orthorhombic Sr4PdGa3 [Pmm2, orthorhombic]
functional: r2SCAN
spectral width of the hyperbolic regime: 0.00 eV
⟨ε2^inter⟩ (800–2500 nm): 28

Sc2ZrF11 [Ibam]
functional: r2SCAN
number of 3d electrons per scandium atom in filled states: 1.0
VBM-referenced center of mass of the occupied Sc 3d partial DOS: -2.73 eV
number of 4d electrons per zirconium atom in filled states: 1.4
VBM-referenced center of mass of the occupied Zr 4d partial DOS: -3.14 eV
number of 2p electrons per fluorine atom in filled states: 5.5
VBM-referenced center of mass of the occupied F 2p partial DOS: -1.87 eV

cubic Sr10Al2ClF25 [Fd-3m, cubic]
functional: r2SCAN
Pugh's ductility index (B/G): 2.02
longitudinal sound velocity: 5.35 km s⁻¹
transverse sound velocity: 2.92 km s⁻¹
average speed of sound: 3.26 km s⁻¹
Debye temperature (ΘD): 398 K
lower limit of lattice thermal conductivity: 1.0 W/(m·K)

SrIrF5 [C2/c]
functional: r2SCAN
effective mass of electrons: 1.50 m_0

cubic YTi2Al20 [Fd-3m, cubic]
functional: r2SCAN
number of 4d electrons per yttrium atom in filled states: 2.4
centroid of the occupied Y 4d PDOS (EF = 0): -3.06 eV
number of 3d electrons per titanium atom in filled states: 3.4
centroid of the occupied Ti 3d PDOS (EF = 0): -2.05 eV
number of 3p electrons per aluminum atom in filled states: 2.1
centroid of the occupied Al 3p PDOS (EF = 0): -4.12 eV

orthorhombic Hf3TiRu4 [Pmmm, orthorhombic]
functional: r2SCAN
number of 5d electrons per hafnium atom in filled states: 2.9
centroid of the occupied Hf 5d PDOS (EF = 0): -3.14 eV
number of 3d electrons per titanium atom in filled states: 2.7
centroid of the occupied Ti 3d PDOS (EF = 0): -2.62 eV
number of 4d electrons per ruthenium atom in filled states: 7.4
centroid of the occupied Ru 4d PDOS (EF = 0): -2.93 eV

monoclinic K2NiTiSe4 [C2/c, monoclinic]
functional: r2SCAN+rVV10
number of 3p electrons per potassium atom in filled states: 6.0
VBM-referenced center of mass of the occupied K 3p partial DOS: -13.57 eV
number of 3d electrons per nickel atom in filled states: 8.5
VBM-referenced center of mass of the occupied Ni 3d partial DOS: -2.36 eV
number of 3d electrons per titanium atom in filled states: 2.8
VBM-referenced center of mass of the occupied Ti 3d partial DOS: -1.81 eV

monoclinic Mg2PtGa6 [C2/m, monoclinic]
functional: r2SCAN
unscreened Drude plasma energy: 6.11 eV
smallest principal value of unscreened ħω_p: 5.26 eV
energy of the lowest plasmon mode: 14.66 eV
localized surface plasmon resonance quality factor −ε1/ε2 at 633 nm: 0.47
solar energy absorption of an opaque layer: 28 %
daylight transmission at 10 nm thickness: 15 %

monoclinic Zr2VN2 [C2/m, monoclinic]
functional: r2SCAN
mean atomic volume: 12.9 Å³ per atom

orthorhombic Hf2RhIr [Cmcm, orthorhombic]
functional: r2SCAN
Hf–Rh nearest-neighbor distance: 2.67 Å
Hf–Ir nearest-neighbor distance: 2.75 Å

tetragonal Sr2ZnPtO6 [I4/m, tetragonal]
functional: r2SCAN
mean Sr Bader volume: 15.8 Å^3
mean Zn Bader volume: 8.0 Å^3
mean Pt Bader volume: 10.9 Å^3
mean O Bader volume: 12.2 Å^3

orthorhombic C10H18N4O2 [P21212, orthorhombic]
functional: r2SCAN + spin-orbit coupling
hole-band spin splitting: 0.00 meV
CB spin splitting: 1 meV

tetragonal Fe3Ir4 [I4/mmm, tetragonal]
functional: r2SCAN
R(450 nm): 65 %
R(550 nm): 67 %
R(633 nm): 68 %
R(650 nm): 68 %

monoclinic C13SbN2H11Br2 [Cm, monoclinic]
functional: r2SCAN+rVV10
mean N Bader volume: 13.1 Å^3
mean H Bader volume: 6.6 Å^3
mean C Bader volume: 10.7 Å^3
mean Sb Bader volume: 21.9 Å^3
mean Br Bader volume: 41.2 Å^3

orthorhombic MgNiCu [Imma, orthorhombic]
functional: r2SCAN
formation energy from the elements: -0.13 eV/atom

orthorhombic TaNiAl [Imma, orthorhombic]
functional: r2SCAN
number of 5d electrons per tantalum atom in filled states: 4.1
centroid of the occupied Ta 5d PDOS (EF = 0): -2.05 eV
number of 3d electrons per nickel atom in filled states: 8.8
centroid of the occupied Ni 3d PDOS (EF = 0): -2.36 eV
number of 3p electrons per aluminum atom in filled states: 2.5
centroid of the occupied Al 3p PDOS (EF = 0): -3.71 eV